First-principles data

Task: estimate the r2SCAN+SOC result for conduction-band electrons in I-Cu₂WSe₄ (remark: The undoped crystal's own electrons and holes change the coefficient by 10 μV/K or more up to 10¹⁸ per cm³ at 900 K, and the second set's often at heavier doping and lower temperature too. Those values hang on the gap, and on giving electrons and holes the same relaxation time. r2SCAN usually makes a gap too narrow. HSE06 gives these bands a gap of 1.89 eV).
Answer: thermopower S with 1e+18 carriers/cm³ at 900 K -725 μV K⁻¹, thermopower S with 1e+19 carriers/cm³ at 900 K -617 μV K⁻¹, thermopower S with 1e+20 carriers/cm³ at 900 K -420 μV K⁻¹ and thermopower S with 1e+21 carriers/cm³ at 900 K -225 μV K⁻¹

Task: estimate the r2SCAN result for Y₂MgPdO₆ (space group P2₁/c, No. 14).
Answer: highest polar longitudinal optical phonon frequency 688 1/cm

Task: estimate the r2SCAN+rVV10 result for GeSe (space group R3̄m, No. 166) (600 K).
Answer: median mean free path of heat-carrying phonons 14 nm, median group velocity of heat-carrying phonons 2.0 km s⁻¹ and median lifetime of the phonons responsible for heat conduction 5.9 ps

Q: What does r2SCAN give for AgCr₂S₄ (space group Fd3̄m, No. 227) (600 K)?
A: The median mean free path of heat-carrying phonons is 30 nm, the median group velocity of heat-carrying phonons is 2.2 km s⁻¹ and the median lifetime of the phonons responsible for heat conduction is 12 ps.

Q: What does HSE06+SOC give for conduction-band electrons in Cu₂HgSnTe₂S₂ (space group Fmm2, No. 42)?
A: The thermopower S with 1e+18 carriers/cm³ at 900 K is -116 μV K⁻¹, the thermopower S with 1e+19 carriers/cm³ at 900 K is -186 μV K⁻¹ and the thermopower S with 1e+20 carriers/cm³ at 900 K is -120 μV K⁻¹.

Task: estimate the r2SCAN+rVV10 result for Rb₂TeSe₄ (space group C2/m, No. 12).
Answer: average Rb vibrational frequency ω_av 74 1/cm, average Te vibrational frequency ω_av 95 1/cm and average Se vibrational frequency ω_av 120 1/cm

Task: estimate the HSE06+SOC result for hole carriers in Sr₃Bi₂ (space group R3̄, No. 148).
Answer: thermopower S with 1e+18 carriers/cm³ at room temperature 374 μV K⁻¹, thermopower S with 1e+19 carriers/cm³ at room temperature 186 μV K⁻¹ and thermopower S with 1e+20 carriers/cm³ at room temperature 45 μV K⁻¹

Q: What does r2SCAN+U give for Y2NiMnO6 (space group P21/c) (at 600 K)?
A: The a-axis κ_ph within one 100 nm crystallite is 2.9 W/(m·K), the grain-interior phonon thermal conductivity parallel to b at 100 nm grain size is 2.9 W/(m·K) and the lattice thermal conductivity κ_L of an individual 100 nm crystallite along the c axis is 3.1 W/(m·K).